{"formula": "ordered Ti₀.₅Zr₁.₅Ga", "sg": "Fmm2", "xc": "TASK", "density of states within about 0.2 eV of the Fermi level [states/eV per atom]": 0.857}
{"formula": "Sc₂TiZn", "sg": "P4/mmm", "xc": "mBEEF", "density of states within about 0.2 eV of the Fermi level [states/eV per atom]": 0.899, "mean Fermi velocity [10⁵ m/s]": 2.330}
{"formula": "NbCu₅", "sg": "F4̄3m", "xc": "r2SCAN+SOC", "density of states within about 0.2 eV of the Fermi level [states/eV per atom]": 0.483}
{"formula": "Ti₂Co₂Cu", "sg": "Immm", "case": "fixed Ti₂Co₂Al cell", "xc": "r2SCAN+rVV10", "density of states within about 0.2 eV of the Fermi level [states/eV per atom]": 1.023}
{"formula": "fluorite-type PtSn2", "sg": "Fm-3m", "case": "-2.4% biaxial strain in the (110) plane", "xc": "SCAN", "density of states within about 0.2 eV of the Fermi level [states/eV per atom]": 0.304, "mean Fermi velocity [10⁵ m/s]": 8.653}
{"formula": "CoInSi", "sg": "P2₁/m", "xc": "GGA-PBEsol", "density of states within about 0.2 eV of the Fermi level [states/eV per atom]": 0.536}
{"formula": "SnTiTe₄", "sg": "P2/m", "case": "at 1.5 gigapascals", "xc": "r²SCAN", "density of states within about 0.2 eV of the Fermi level [states/eV per atom]": 0.390}
{"formula": "Ta₂Mo₂CN", "sg": "Imm2", "xc": "r²SCAN", "density of states within about 0.2 eV of the Fermi level [states/eV per atom]": 0.425, "Drude plasma energy (mean over directions) [eV]": 4.316, "resistivity times mean free path, ρλ (mean over directions) [10⁻¹⁶ Ω m²]": 12.31}
{"formula": "AgCuPS₄", "sg": "I4̄", "xc": "OFR2", "density of states within about 0.2 eV of the Fermi level [states/eV per atom]": 0.668}
{"formula": "Au2Cu3AgIn2", "sg": "C222", "xc": "r²SCAN", "remark": "doubtful", "density of states within about 0.2 eV of the Fermi level [states/eV per atom]": 0.307}
{"formula": "Sn₄Si₃C", "sg": "P3m1", "case": "(0001) plane strained biaxially by +2.25%", "xc": "HSE", "density of states within about 0.2 eV of the Fermi level [states/eV per atom]": 0.074, "energy relative to the unstrained cell [meV/atom]": 11.79, "mean in-plane stress, positive in tension [GPa]": 3.344}
{"formula": "TaSe2", "sg": "R-3m", "case": "+2% biaxial strain in the (0001) plane", "xc": "optB88-vdW", "density of states within about 0.2 eV of the Fermi level [states/eV per atom]": 0.651, "mean Fermi velocity [10⁵ m/s]": 4.218, "energy relative to the unstrained cell [meV/atom]": 8.525, "mean in-plane stress, positive in tension [GPa]": 2.760}
{"formula": "MgPdCuGa", "sg": "F-43m", "xc": "HSE", "density of states within about 0.2 eV of the Fermi level [states/eV per atom]": 0.247, "mean Fermi velocity [10⁵ m/s]": 13.18, "shear modulus (Hill average) [GPa]": 37.65, "Young's modulus (Hill average) [GPa]": 101.3, "elastic constant C11 [GPa]": 130.7, "elastic constant C12 [GPa]": 99.09}
{"formula": "ordered Hf₀.₂₅Ti₀.₅Zr₀.₂₅N", "sg": "P3m1", "case": "fixed HfTi₂MoN₄ cell", "xc": "mBEEF", "density of states within about 0.2 eV of the Fermi level [states/eV per atom]": 0.330}
{"formula": "A15 Nb₃Ir", "case": "+1% biaxial strain parallel to (001), zero out-of-plane strain", "xc": "r²SCAN", "density of states within about 0.2 eV of the Fermi level [states/eV per atom]": 0.558, "energy relative to the unstrained cell [meV/atom]": 5.986, "mean in-plane stress, positive in tension [GPa]": 5.477}
{"formula": "Ba2CuZn", "sg": "R3m", "case": "at 3 GPa", "xc": "r2SCAN+D3(BJ)", "density of states within about 0.2 eV of the Fermi level [states/eV per atom]": 0.790, "mean Fermi velocity [10⁵ m/s]": 3.930}